VW$_3$N$_4$ (Pmm2), neutral interstitial C (C$_{\mathrm{i}}$), 32-atom cell, chemical potentials of the pure elements by PBEsol → formation energy E$_f$ 3.95 eV
(110) Cs$_2$NaScH$_6$ surface (Fm$\bar{3}$m), 12.5 Å thin film by PBEsol → ionisation energy 4.91 eV
HfTa3Si2 (Fmm2) by PET-OMAD-S (machine-learned potential) → formation enthalpy -0.65 eV/atom
In2Al2S3Se, sheet by r2SCAN (remark: doubtful) → hole effective mass (harmonic mean over directions) 3.340 m_0